Simulation summary

formula	symmetry	case	functional	remark	hole mass (harmonic mean over directions) [m_e]
Hf2SrBaO6	P4/mmm, No. 123	applied [001]–[110] shear of +2.25%	PBE	doubtful	1.272
GeSn5N8	F-43m, No. 216	-1.5% uniaxial deformation along [001]	PBEsol	doubtful	0.746